Calculations on As at an interstitial site in Si (charge 0, spin 1/2, about Cs symmetry, nucleus: Si with 1 As at 2.27 Å and 3 Si at 2.28 to 2.37 Å, 2.27 Å from the atom with the most spin) with r2SCAN on HSE06 geometries yield a net spin on the atom (in its Voronoi cell) of 0.065 electrons.